Computed values

- Sr₂Pd₂In in C2/c: DFT-r2SCAN ħω_ph at 50% of cumulative ρ(77 K) 9.8 meV
- B20 NiSi in P2₁3: DFT-r2SCAN ħω_ph at 50% of cumulative ρ(77 K) 16 meV